DFT results

HSE run on BaGa (I4/mmm), (100) surface plane, 7.3 Å thick film finished: work function = 2.83 eV
HSE run on CuO2Br, (11-20) surface slab, thickness ≈ 9 Å, indices referred to the ordered cell, Co substituted for the outermost Cu (remark: doubtful) finished: work function = 6.43 eV
HSE run on RuNi4Al5 (P4/m), (110) surface plane, 13.6 Å thick film finished: work function = 3.99 eV
GGA-PBEsol run on Au4Cu4Sn (I4/m), (001) surface plane, 4.3 Å thick film (remark: doubtful) finished: work function = 4.94 eV
HSE12s run on Hf4CN3 (P4/mmm), (110) surface plane, 9.1 Å thick film finished: work function = 2.09 eV
r2SCAN+D3(BJ) run on TaPt2S3Se3 (Cm), 2D form, 2-layer (remark: doubtful) finished: work function = 4.66 eV
DFT-LDA run on ScCuIn (P-62m), (10-10) surface plane, 12.7 Å thick film finished: work function = 3.55 eV
optB88-vdW run on HfAgCuIn (F-43m), (110) surface plane, 13.8 Å thick film (remark: doubtful: the cells may differ in a second way, such as a distortion that only some of them made, so their differences needn't come from the stated change) finished: work function = 4.49 eV
GGA-PBEsol run on TaPt2Ni (Pmmn), (100) surface plane, 8.8 Å thick film finished: work function = 5.09 eV
HSE run on CaPdAgSi2, (100) surface slab, thickness t ≈ 10 Å finished: work function = 4.12 eV
TM run on SrNiCu2 (R-3m), (11-20) surface plane, 8.2 Å thick film finished: work function = 3.45 eV
DFT-LDA run on Ca8Mg2Rh (C2/m), (001) surface plane, 20.1 Å thick film finished: work function = 1.97 eV
HSE run on CrRu3 (Imm2), (100) surface plane, 5.3 Å thick film finished: work function = 4.61 eV
r²SCAN run on CaPtAl, (100) surface slab, t ≈ 7 Å, outermost Al atoms replaced with Ga finished: work function = 3.98 eV
HLE17 run on MnPd4 (I4/m), (001) surface plane, 5.9 Å thick film (remark: not the ground state) finished: work function = 5.28 eV
HSEsol run on HfPd2Sn, (110) film, about 9 Å thick, with Ti for the outermost Hf finished: work function = 4.41 eV
HSE run on YPd5Al2 (I4/mmm), (100) surface plane, 10.2 Å thick film finished: work function = 4.28 eV
GGA-PBEsol run on MnP-type palladium monosilicide, (110) surface plane, 8.7 Å thick film finished: work function = 4.65 eV
DFT-LDA run on ZnMoN2 (P63/mmc), (11-20) surface, 5.8 Å film finished: work function = 4.40 eV
HISS run on Pt4NiAg (P4/mmm), (101) surface plane, 10.7 Å thick film finished: work function = 4.88 eV
r²SCAN run on Pd4Au3 (Immm), (010) surface plane, 7.9 Å thick film finished: work function = 5.18 eV
MS1 run on BaIrCu (C2/m), (100) surface, 5.3 Å film finished: work function = 2.18 eV
r²SCAN run on Ti2Pd2Sn (R-3m), (0001) surface, 4.7 Å film finished: work function = 4.26 eV
SCAN+rVV10 run on ScAlGe, (100) surface slab, thickness ≈ 8 Å, indices referred to the ordered cell, Ga substituted for the outermost Al finished: work function = 3.29 eV
GGA-PBEsol run on Sc3As2S, (010) surface slab, t ≈ 8 Å, outermost Sc atoms replaced with Al (remark: doubtful) finished: work function = 4.72 eV
r²SCAN run on BaCo2N2 (I4/mcm), (101) surface plane, 10.0 Å thick film finished: work function = 3.25 eV
r2SCAN+rVV10 run on Fe2NiTe2 (Ibam), 2D form, 2-layer finished: work function = 4.33 eV
r²SCAN run on Y2Sb (P4/nmm), (101) surface, 11.7 Å film finished: work function = 2.85 eV
GGA-PBEsol run on BaThSb2 (R-3m), (11-20) surface plane, 6.9 Å thick film finished: work function = 3.47 eV
GGA-PBEsol run on ZrTiSn (P4/nmm), (100) surface plane, 9.9 Å thick film finished: work function = 3.94 eV
HSE run on V2RhC (P63/mmc), (11-20) surface, 5.7 Å film finished: work function = 4.11 eV
GGA-PBEsol run on Ta2RuPt (I4/mmm), (100) surface, 4.0 Å film finished: work function = 4.37 eV